[r2SCAN+rVV10] (111) surface of cubic bixbyite In2O3, initially clean, following adsorption of 10.1 HCl nm⁻², surface unit cell of 1.78 nm² (remark: a rebuilt layer, which a real surface needn't reach; from a provisional projection): pre-modification ⟨ICOHP(O–In)⟩ over unbroken backbonds of outward-displaced surface O coordinated by 2 added H = -4.46 eV, ICOHP on the modified surface averaged over the intact backbonds to In neighbors of a raised surface O bearing 2 added H = -2.78 eV